Calculated properties

Hf1 Lu2 Mg1 N4 (I4/mmm, no. 139) by r²SCAN → shear modulus 151 GPa, Young's modulus 360 GPa